Calculated properties

- detachment of NO from surface-bound Mo(NO), with both NO and Mo staying adsorbed, on Mo(321): RPBE//rev-vdW-DF2 (remark: a ligand is bound by another atom than usual) activation barrier from the adsorbed reactant 0.53 eV
- the reaction HCOOH* → HCO* + OH* on Ru(0001) precovered with 1.9 (Cp) per nm², 1.59 nm² cell: RPBE//rev-vdW-DF2 (remark: a reactant or product has no intact minimum) activation barrier from the adsorbed reactant 0.41 eV
- the reaction Pt(CH2)* → Pt* + CH2* on Si-terminated PtSi(011) (axes b < a < c): optB88-vdW//rev-vdW-DF2 (remark: the same calculation in rev-vdW-DF2 missed its lab check; the saddle has no imaginary mode on a rigid slab) activation barrier from the adsorbed reactant 0.48 eV
- the reaction AlI2* → AlI* + I* on Al-terminated Al3Ti(110): r²SCAN+rVV10//rev-vdW-DF2 (remark: the same calculation in rev-vdW-DF2 missed its lab check; the top lies below the separated reactants or products) activation barrier from the adsorbed reactant 0.26 eV
- surface reaction SiCl3N(C(CH3)(NCH3))(CH3)(ads) → Me-amd(ads) + SiCl3(ads) on NiSi(111) (Ni/Si termination), Me-amd: N,N'-dimethylacetamidinate: r²SCAN+rVV10//rev-vdW-DF2 (remark: the same calculation in rev-vdW-DF2 missed its lab check; a lower, chelated state may have been missed; only an estimate, as no saddle converged) activation barrier from the adsorbed reactant 0.79 eV
- CH2* → CH* + H* on Si-terminated TiSi(210) (b < c < a): RPBE//rev-vdW-DF2 activation barrier from the adsorbed reactant 0.99 eV
- the reaction cyclo[CCH(O)CHCCHCH]* → CHCCHCHCCHO* on W(110): optB88-vdW//rev-vdW-DF2 (remark: the same calculation in rev-vdW-DF2 missed its lab check) activation barrier from the adsorbed reactant 0.29 eV
- Ir(c-C(CH2)CHCHCHCH)* → Ir* + c-C(CH2)CHCHCHCH* on Ir(111): rev-vdW-DF2 (remark: this method missed its lab check) activation barrier from the adsorbed reactant 1.01 eV
- the reaction SiCl2CH3* → CH3* + SiCl2* on Co(0001): optB88-vdW//rev-vdW-DF2 (remark: the same calculation in rev-vdW-DF2 missed its lab check) activation barrier from the adsorbed reactant 0.87 eV
- the reaction MoO2Cl2* → MoO2Cl* + Cl* on Si-terminated tetragonal MoSi2(112): r²SCAN+rVV10//rev-vdW-DF2 (remark: the same calculation in rev-vdW-DF2 missed its lab check; the top lies below the separated reactants or products) activation barrier from the adsorbed reactant -0.02 eV, energy of the transition state relative to the gas-phase reactant -3.27 eV
- RhCl(PF3)2* → RhCl(PF3)* + PF3* on Rh(111) precovered with 5.1 H atoms/nm², in-plane cell area 1.57 nm²: optB88-vdW//rev-vdW-DF2 (remark: the same calculation in rev-vdW-DF2 missed its lab check on clean surfaces' barriers; it may split as it lands) activation barrier from the adsorbed reactant 0.28 eV
- elementary step CH3C(CH)OH* + * → CH3C(CH)O* + H* on NiSi2(111) with Si termination: optB88-vdW//rev-vdW-DF2 (remark: the same calculation in rev-vdW-DF2 missed its lab check) activation barrier from the adsorbed reactant 0.74 eV
- the reaction Co(iPr-dad)* → Co* + iPr-dad* on Al/Co-terminated CoAl(110), iPr-dad: 1,4-diisopropyl-1,4-diazabutadiene: rev-vdW-DF2 (remark: this method missed its lab check; the program warned about an electronic state; DFT didn't follow the whole path) activation barrier from the adsorbed reactant 0.96 eV
- dissociation of adsorbed SiCl2SiCl3 into adsorbed SiCl3 and SiCl2 on the Si-terminated CoSi2(111) surface: optB88-vdW//rev-vdW-DF2 (remark: the same calculation in rev-vdW-DF2 missed its lab check) activation barrier from the adsorbed reactant 0.58 eV
- reaction CuCl* → Cu* + Cl* on Al-terminated θ-CuAl2(001) precovered with 6.8 CH3 per nm², in-plane cell area 1.46 nm²: r²SCAN+rVV10//rev-vdW-DF2 (remark: the same calculation in rev-vdW-DF2 missed its lab check on clean surfaces' barriers; the surface itself rearranges; the layer rearranges into a higher form than its reference, and a lower one may exist; an adsorbed state may be short-lived; the saddle has no imaginary mode on a rigid slab) activation barrier from the adsorbed reactant 0.44 eV
- elementary step SiF2CH3* + * → SiFCH3* + F* on NbSi2(10-12) with Si termination: rev-vdW-DF2 (remark: this method missed its lab check) activation barrier from the adsorbed reactant 0.39 eV
- reaction Ir(Cp)* → Ir* + (Cp)* on Al/Ir-terminated IrAl(110): RPBE//rev-vdW-DF2 (remark: DFT didn't follow the whole path) activation barrier from the adsorbed reactant 1.93 eV
- decomposition of adsorbed Rh(C2H5)Cl2 to adsorbed RhCl2 and adsorbed C2H5 on Al/Rh-terminated RhAl(110): rev-vdW-DF2 (remark: this method missed its lab check) activation barrier from the adsorbed reactant 0.83 eV
- the reaction Ti(NH)I* → Ti(NH)* + I* on N/Ti-terminated TiN(100): RPBE//rev-vdW-DF2 activation barrier from the adsorbed reactant 1.33 eV
- CCHCHCHC* → CCHCHCC* + H* on Al/Sc-terminated Al3Sc(111): r²SCAN+rVV10//rev-vdW-DF2 (remark: the same calculation in rev-vdW-DF2 missed its lab check; a much lower path may exist) activation barrier from the adsorbed reactant 1.20 eV
- the reaction CH3C(CH2)CH2* → CH3C(CH)CH2* + H* on Al-terminated Al3Ta(110): rev-vdW-DF2 (remark: this method missed its lab check) activation barrier from the adsorbed reactant 1.43 eV
- the reaction Cu(cod)* → Cu* + cod* on Cu(111), cod: 1,5-cyclooctadiene: RPBE//rev-vdW-DF2 (remark: the top lies below the separated reactants or products) activation barrier from the adsorbed reactant 0.88 eV
- the reaction Ti(N(CH3)2)4* → Ti(N(CH3)2)3* + N(CH3)2* on Al-terminated γ-TiAl(110): r²SCAN+rVV10//rev-vdW-DF2 (remark: the same calculation in rev-vdW-DF2 missed its lab check; the slab's lower magnetic state isn't used) activation barrier from the adsorbed reactant 0.10 eV, energy of the transition state relative to the gas-phase reactant -1.66 eV
- elementary step AlH3F* + * → AlH3* + F* on RuAl(100) with Al termination: RPBE//rev-vdW-DF2 activation barrier from the adsorbed reactant 0.79 eV